PET-MAD-S 1.6 (machine-learned potential) gives Ga2AlPAs2 [Pm] a volume of 22.0 Å³ per atom.